DFT (r2SCAN) predicts that Sr₅Ti₅O₁₃ [#83] has a shear modulus of 80 GPa and a Young's modulus of 200 GPa.
optB86b-vdW gives Pb3S2I2 [C2/m] a volume of 34.3 Å³/atom.